First-principles data

Formula	Space group	Theory	Bulk modulus B [GPa]
TaIrSn	No. 216	PET-OMat-S (machine-learned potential)	188
In₃Al₂GaSb₆	No. 12	r2SCAN	59
YRu₂SiP	No. 107	HISS	188
MgZn₃Se₃Te	No. 38	PET-MAD-S 1.6 (machine-learned potential)	53